Calculated properties

Compound  Symmetry  Case  Functional  Remark  Result
fluorinated monoclinic HfO2(-111) surface at a F coverage of 18.3 nm⁻²  -  reaction Hf* + 4 F* + 4 HCl(g) → Hf vacancy + HfCl4(g) + 4 HF(g) at a top Hf atom (originally bonded to 6 F; already out on the surface, 6.3 Å from its lattice site), rebuilt surface geometry, in-plane cell area 1.31 nm²  RPBE//r2SCAN+rVV10  r2SCAN+rVV10 missed its lab check on which materials etch; the surface has many rebuilt forms, and lower ones may exist; the surface is metastable, as it has a lower form  overall reaction energy per atom removed 1.80 eV
theta-Al2O3  C2/m  complex of nitrogen on the oxygen site and nitrogen on the oxygen site, lowest-energy structure taken separately for each charge  DFT (r2SCAN)  the pair may not be bound; its two charges lie on unlike sites or axes; not checked against measurements  transition level above valence band (0/-2) 3.04 eV; pressure coefficient of the transition level's height above the valence band (0/-2) 13 meV/GPa; pressure coefficient of the transition level's depth below the conduction band (0/-2) 32 meV/GPa
polar Pca2_1 Hf0.5Zr0.5O2(001) slab between the Ti faces of two TiN(111) electrodes shorted together  -  8 cation planes thick, ordered alloy, rock-salt TiN strained to fit the film, abrupt single-domain model, polarization counted from cubic fluorite, with W in place of all the outermost cations and 1 O added for each outermost cation at its top interface, polarized away from the top interface, at the interface that the polarization points away from  r2SCAN+rVV10  not checked against measurements; the film became distorted at an interface; the film reconstructed here  areal density of contacts from the film's O to the electrode's Ti 30.3 per nm²; shortest length of contacts from the film's O to the electrode's Ti 1.91 Å; mean length of contacts from the film's O to the electrode's Ti 2.07 Å; areal density of contacts from the film's W to the electrode's Ti 25.2 per nm²; shortest length of contacts from the film's W to the electrode's Ti 2.57 Å; mean length of contacts from the film's W to the electrode's Ti 3.21 Å
clean Ta(110)  -  ordered monolayer of the phosphonic acid C11H26NO3P (R-PO(OH)2 → RPO3H* + ½ H2, R = 11-aminoundecyl), 2-molecule cell, 5.21 molecules/nm²  optB88-vdW on rev-vdW-DF2 geometries  not checked against measurements; noisy by about 0.05 eV  work function of the uncoated surface 4.99 eV
PtAl2  Fm-3m  interstitial B, most stable site, B takes a site of Pt and pushes that atom out, B next to 8 Al, host Pt displaced off the lattice sites  DFT (r2SCAN)  -  vibrational energy ħω of B in the fixed host (lowest of three modes) 45 meV; vibrational energy ħω of B in the fixed host (middle of three modes) 46 meV; vibrational energy ħω of B in the fixed host (highest of three modes) 46 meV
the reaction H2O* → OH* + H* on Mo(321) precovered with 6.3 I per nm²  -  1.11 nm² cell  harmonic transition-state theory on RPBE//rev-vdW-DF2  any barrier to entering the layer is left out  log10 of the reaction probability per collision from the gas (300 °C, if the layer doesn't block it) -5.9
conversion of the ring species cyclo[C(CH2CH3)(O)CHCHCHCH]* to cyclo[C(CH2CH3)(O)CHCCHCH]* with release of H* onto Ir(100)  -  -  harmonic transition-state theory on RPBE//rev-vdW-DF2  -  log10 of the forward rate constant in s⁻¹ (200 °C) 4.7; log10 of the forward rate constant in s⁻¹ (300 °C) 6.2; log10 of the forward rate constant in s⁻¹ (400 °C) 7.3; log10 of the backward rate constant in s⁻¹ (300 °C, per site at unit coverages) 8.1
an extra Hf atom in amorphous Cu50Zr50  -  relaxed from the largest voids, mean over sites  DFT (r2SCAN)  a learned potential made the glass  Bader charge of Hf (at the easiest hop's saddle) 0.64 e; Bader volume of Hf (at the easiest hop's saddle) 18.8 Å³; magnetic moment of Hf (at the easiest hop's saddle) 0 μB; distance from Hf to its nearest atom (at the easiest hop's saddle) 2.55 Å
hexagonal TaN  P-62m  solute Cd atoms, chemical potentials bounded by the elemental phases or spontaneous vacancy formation, competing compounds not considered  PBEsol on r2SCAN geometries  the same calculation in r2SCAN missed its lab check; may not be converged with the cell's size; this route is in doubt  equilibrium activation energy of diffusion by Ta vacancies, from its most stable site (Ta-rich) 7.68 eV; equilibrium activation energy of diffusion by Ta vacancies, from its most stable site (N-rich) 4.99 eV
one Fe adatom at the triangular-microfaceted B step of the Au(111) surface  -  -  transition-state theory on RPBE with r2SCAN+rVV10's prefactor  the same calculation in r2SCAN+rVV10 missed its lab check on barriers; only a scale, as the barrier is under 3 kT  rate per path of hopping on the terrace (25 °C) 4.6e+11 s⁻¹; rate per path of hopping on the terrace (100 °C) 6.6e+11 s⁻¹; rate per path of hopping on the terrace (250 °C) 1e+12 s⁻¹; rate per path of hopping on the terrace (400 °C) 1.2e+12 s⁻¹
a free-standing (011) film of 8 cation layers cut from polar orthorhombic (Pca21) HfO2  -  polar axis c, with 1 × (O added as a peroxide) on each face per 37 Å² cell  one-shot HSE06 on r2SCAN+rVV10 orbitals and geometries  not checked against measurements; the bare film is only metastable; it may have no barrier to the lower form; only metastable  change in ionisation energy from the bare film (from the bulk band edge, mean of both faces) 0.22 eV
all-amorphous ZrO2-on-Al2O3 stack  -  interstitial H (charge -1; 5.2 Å into the amorphous ZrO2 from the interface; nearest its centre are H at 0.0 Å, Zr at 2.0 Å and Zr at 2.0 Å) in a stack  PBEsol on HSE06 geometries  atoms' shifts narrowly missed their lab check; one small model of the interface; includes a wider rearrangement of the stack  initial-state O 1s binding-energy shift caused by the defect (one atom 3.4 Å from the defect's centre) -0.09 eV; initial-state Zr 3d binding-energy shift caused by the defect (mean over 2 atoms 3.5 Å from the defect's centre) -0.03 eV; initial-state Zr 3d binding-energy shift caused by the defect (one atom 3.6 Å from the defect's centre) -0.04 eV
amorphous In2O3  -  O atom (bonded to 4 In; 3.14 Å from the defect) at an O vacancy holding two H (charge 0; as two H on metals; the missing O was bonded to 4 In; nearest metals In at 2.1 Å, In at 2.2 Å, In at 2.4 Å, In at 2.9 Å and In at 3.9 Å)  DFT (r2SCAN)  such values missed their lab check; a learned potential made the glass  quadrupole coupling C_Q of ¹⁷O 3.23 MHz; field-gradient asymmetry η 0.48
gaseous SiMe2(OtBu)  -  name: (tert-butoxo)dimethylsilicon  binary-encounter-Bethe (BEB) theory on G0W0 levels//ωB97X-D3(BJ)  this method missed its lab check  peak total electron-impact ionization cross section 23.4 Å²
gaseous TaO(NH2)2  -  name: diamidooxotantalum  binary-encounter-Bethe (BEB) theory on G0W0 levels//ωB97X-D3(BJ)  not checked against measurements  electron-impact ionization rate coefficient (Maxwellian electrons, kT = 2 eV) 6.1e-16 m³/s; electron-impact ionization rate coefficient (Maxwellian electrons, kT = 3 eV) 3.8e-15 m³/s; electron-impact ionization rate coefficient (Maxwellian electrons, kT = 5 eV) 2.1e-14 m³/s; electron-impact ionization rate coefficient (Maxwellian electrons, kT = 10 eV) 9.5e-14 m³/s
product complex (PC) for the ligand exchange WH3Br2(g) + SiH4(g) → WH4Br(g) + SiH3Br(g)  -  doublet state  ωB97X-D3(BJ)  -  Si-Br distance (bond that the reaction forms) 2.29 Å; Si-Br Mayer bond order (bond that the reaction forms) 0.96